First-principles data

r²SCAN predicts that CsErO2 (space group I-42d) (remark: 4f moments left out) has a net magnetic moment μ of 0.0 μ_B/atom.
r2SCAN+rVV10 gives K₂AgVSe₄ (space group Fddd) a net magnetic moment μ of 0.0 μ_B/atom.